Calculated properties

elementary step RhCl3* → RhCl2* + Cl* on NH-covered Rh(111) with 7.9 preadsorbed NH per nm², periodic surface cell of 1.01 square nanometres by RPBE//rev-vdW-DF2 (remark: the layer rearranges into a higher form than its reference, and a lower one may exist; the clean surface's value is doubtful) → transition-state destabilisation relative to the clean surface, both energies referenced to the gas (positive = less stable) 1.12 eV
N2O(ads) → N2(ads) + O(ads) on Me-amd-precovered (2.5 nm⁻²) Ir(111), 1.61 nm² cell, Me-amd: N,N'-dimethylacetamidinate by r²SCAN+rVV10//rev-vdW-DF2 (remark: the same calculation in rev-vdW-DF2 missed its lab check on clean surfaces' barriers; the clean surface's cell may differ in width) → transition-state destabilisation relative to the clean surface, both energies referenced to the gas (positive = less stable) -0.49 eV
Mo((CH3)3CN)2Cl2* → Mo(CH3C(CH2)(CH3)N)((CH3)3CN)Cl2* + H* over Mo(110) at 14.3 preadsorbed Zn per nm², periodic surface cell of 1.75 square nanometres by rev-vdW-DF2 (remark: this method missed its lab check on clean surfaces' barriers; the clean surface was searched harder than the layer) → transition-state destabilisation relative to the clean surface, both energies referenced to the gas (positive = less stable) 5.18 eV
reaction Ru(Me-amd)2(CO)2* → Ru(Me-amd)(CO)2* + Me-amd* on Ru(0001) precovered with 1.9 Me-amd per nm², 1.59 nm² cell, Me-amd: N,N'-dimethylacetamidinate by optB88-vdW//rev-vdW-DF2 (remark: the same calculation in rev-vdW-DF2 missed its lab check on clean surfaces' barriers; the clean surface was searched harder than the layer; it binds differently on the clean surface) → transition-state destabilisation relative to the clean surface, both energies referenced to the gas (positive = less stable) 1.26 eV